AlN(10-10) surface with each top-layer Al capped by one NH2 and each top-layer N by one H, band of the antisymmetric N-H stretch of hydrogen-bonded NH2 bonded to Al (one mode per cell) at the reacting site before the step N-H* + N-Hf(NH2)3* → (N)2Hf(NH2)2* + NH3 (earlier: HfCl4 binds at N-H and loses Cl as HCl, then NH3 replaces the grafted group's Cl with NH2, releasing HCl (three times)), in-plane cell area of 0.9 nm² by r2SCAN+rVV10 (remark: not checked against measurements) → IR intensity per cell with the field normal to the surface 0.2 km/mol
HfZrO4 (Pc), Si on Hf's site next to Ta on Hf's site, polar orthorhombic phase, Hf and Zr in alternate (001) planes, charge 0, spin 1/2, about C1 symmetry, nucleus: O with 1 Ta at 1.95 Å and 2 Zr at 2.03 to 2.11 Å, 1.95 Å from the atom with the most spin by HSE06 (remark: this charge is never the stable one) → local p-channel spin population (PAW-sphere projection) -0.004 electrons